Ca2CoWO6 [Fm-3m]
functional: PBEsol
remark: doubtful: the cell isn't fully relaxed
density of states within about 0.4 eV of the Fermi energy: 0.283 states/eV per atom
spin polarisation in the vicinity of the Fermi level: 24.59 %
highest spin moment of any atom: 0.969 Bohr magnetons

Ag4 Sb1 Se4 (110) surface [C2/m], 14.7 Å film
functional: LDA
WF: 5.46 eV

InAlGa4PAs5 [Cm]
functional: GFN1-xTB (tight binding)
volume: 23.6 Å³/atom

ordered AlP0.4As0.2Sb0.4 (100) surface [Imm2], 8.2 Å film
functional: r²SCAN
electron affinity (EA): 4.10 eV

W2TiMoS8 [Pmm2]
functional: rev-vdW-DF2
volume: 18.2 Å³/atom

double perovskite Sr2GdRuO6, neutral Gd-on-Ru antisite (GdRu), 40-atom cell, from the pure elements
functional: PBEsol
remark: not the ground state
formation enthalpy: -3.50 eV

Ir1 Nb4 Pd3 Si4 [Pm]
functional: r2SCAN+SOC
density of states within about 0.4 eV of the Fermi energy: 0.489 states/eV per atom

θ-TaN [P-6m2], Cr substituting for Ta, 1 in 18
functional: r2SCAN+rVV10
remark: doubtful: the cell isn't fully relaxed
substitution energy E_sub: 2.34 eV